crystal, symmetry, case, method, remark, result
clean Co(0001) surface, -, "O atom (bonded to C, and to Co of the surface; one of 2 alike) of intact adsorbed tricarbonyl(1,3-cyclohexadiene)ruthenium, adsorbate coverage of 1.19 per nm²", r²SCAN ΔSCF on r²SCAN+rVV10 geometries, not checked against measurements, "core-level O 1s binding-energy shift (relative to O bonded to C in gaseous Ru(chd)(CO)3, after adding the adsorbate-free surface's work function) -3.36 eV; initial-state part of the O 1s shift (relative to O bonded to C in gaseous Ru(chd)(CO)3, after adding the adsorbate-free surface's work function) -0.23 eV; final-state (screening) part of the O 1s shift (relative to O bonded to C in gaseous Ru(chd)(CO)3, after adding the adsorbate-free surface's work function) -3.13 eV"
clean Rh(111) surface, -, "C atom (in a molecule with no bond to the surface; bonded to 3 H and C; one of 4 alike) of intact adsorbed SiH3(NiPr2), adsorbate coverage of 1.01 per nm²", PBEsol ΔSCF on r²SCAN+rVV10 geometries, "not checked against measurements; at best metastable, as a reacted form is lower", "E_B(C 1s) + Φ(adsorbate-free surface) − E_B(C 1s, C bonded to 3 H and C in SiH3(NiPr2) gas) -1.18 eV"
single Zr atom adsorbed on monolayer 1T-ZrS2, -, -, r²SCAN+rVV10, may depend on the cell and k-mesh, "adatom–S bond length (shortest) at the lowest-barrier diffusion transition state 2.39 Å; transition-state height above the clean surface's topmost atom, for the lowest-barrier hop 0.93 Å; Bader charge at the saddle point of the lowest-barrier hop 1.50 e; size of the adatom's Hirshfeld spin moment at the activated state of the easiest hop 0.20 μB"
the aqueous cleavage of the Hf-O bond of Hf(OH)3-OTi(OH)3 (a cluster model of doped or mixed HfO2) by acid hydrolysis with H3O⁺, -, "3 further explicit waters, etchant at 1 mol/L, hydrolysis", ωB97M-V/SMD//B3LYP-D4, "this method missed its lab check; includes the metal's uptake of water; the metal may hold too few waters; forms with a further bridge, which can be much lower, were left out", electronic barrier to Hf–O bond scission measured from the separated reactants -102.3 kJ mol⁻¹
ZrC (zirconium carbide), Fm-3m, "vacancy-mediated zinc diffusion, Zr-site substitutional–vacancy pair, vacancy also on the Zr site", r2SCAN, -, Bader charge of Zn in the lowest-energy configuration 0.63 e; local magnetic moment on Zn in the most stable configuration 0 μB; ground-state relaxation volume -4.9 Å^3; minimum Zn-C distance in the ground state 2.18 Å
bare AlN(10-10), -, "surface N atom (bonded to 3 Al, and to Si of the adsorbate; 0.2 Å above the adsorbate-free surface's top heavy atom) beside intact adsorbed SiH3(NMe2), coverage 1.08 per nm²", r²SCAN+rVV10, "at best metastable, as a reacted form is lower", shortest N–Al bond 1.86 Å; length of the longest nitrogen–aluminum bond 1.98 Å; length of the N-Si bond to the adsorbed species 1.85 Å
In-Zn-O in the amorphous phase (In:Zn at. ratio 1:1), -, "O atom (neighbours Zn at 2.10 Å (which has 4 O), In at 2.19 Å (5 O), Zn at 2.21 Å (5 O), In at 2.30 Å (6 O); 2.35 Å from the defect) at an O vacancy (charge +2; the missing O was bonded to 2 In and 2 Zn; nearest metals Zn at 2.1 Å, In at 2.3 Å, Zn at 2.5 Å, In at 3.0 Å and In at 3.6 Å), 1 eV broadening applied, energy calibrant: measured ZnO peak", r²SCAN with a full core hole, not checked against measurements; a learned potential made the glass; includes a lasting rearrangement of the glass, maximum cross-section σ_max of the 1st of 2 O K-edge absorption peaks 1.24 Mb; absolute height of the 2nd of 2 peaks in the oxygen K-edge absorption spectrum 0.65 Mb
"slab model of the orthorhombic Pca21 Hf0.5Zr0.5O2 (111) surface (free-standing, 3 cation layers)", -, "polarized along c, alternating planes of hafnium and zirconium, 4 oxygen per 45 Å² of each face exchanged for 2 fluorine apiece", one-shot HSE06 on r²SCAN+rVV10 orbitals and geometries, not checked against measurements; it may have no barrier to the lower form; only metastable, "change in ionization potential relative to the bare film (from the bulk VBM, averaged over both surfaces) 2.24 eV"
bare Al(111) surface, -, "ordered monolayer of the phosphonic acid C6H7O3P (R-PO(OH)2 → RPO3H* + ½ H2, R = phenyl), 4.84 × 10¹⁴ molecules/cm², 2 per cell", r²SCAN+rVV10 on rev-vdW-DF2 geometries, not checked against measurements; a thicker slab binds a little more weakly, grafting energy per molecule from the vapour onto the ungrafted surface (favourable when negative) -2.82 eV
HCOOH/Ir(100) adsorption system, -, -, rev-vdW-DF2, this method missed its lab check on binding energies, adsorption free energy in the harmonic approximation at 200 °C and 10 Pa 0.35 eV; adsorption free energy in the harmonic approximation at 300 °C and 10 Pa 0.60 eV; adsorption free energy in the harmonic approximation at 400 °C and 10 Pa 0.84 eV
Pt-Al compound Pt2Al3, P-3m1, "free-standing (0001) slab, 2.08 nm thick,, [1-100] transport at 300 K, 20 atomic layers, two Al-terminated surfaces with an as-cut outer Al–Pt interlayer distance of 0.97 Å", PBEsol + non-self-consistent spin-orbit coupling on rescaled r²SCAN geometries, not checked against measurements, "ballistic conductance per unit width G/W 12.2 G₀/nm; G_ballistic/A 0.457 ×10¹⁵ S/m²; ratio of ballistic conductance per cross-sectional area to that of the bulk 0.963; relative conductivity σ/σ_bulk (constant-τ approximation, same τ for both) 0.928"
"CH3CH2CH2CH3 adsorbate on Ni2Al3(10-11), Al-terminated", -, -, optB88-vdW//rev-vdW-DF2, the same calculation in rev-vdW-DF2 missed its lab check, "surface binding energy of the adsorbate, E_b (negative if bound) -0.47 eV; formation energy relative to CH4(g) and H2(g) 1.49 eV"